Calculated properties

amorphous indium-gallium oxide (1:2 In:Ga), O atom (bonded to 2 In and 2 Ga; 2.42 Å from the defect) at an O vacancy holding one H (charge -1; as H on metal; the missing O was bonded to 1 In and 2 Ga; nearest metals Ga at 1.5 Å, In at 1.6 Å, Ga at 2.3 Å, Ga at 3.3 Å and In at 3.4 Å)
functional: HSE06 on r2SCAN geometries
remark: such values missed their lab check; a learned potential made the glass; metals trap two of the electrons, and in HSE06 such forms are almost never as stable as charge +1
quadrupole coupling C_Q of ¹⁷O: 2.50 MHz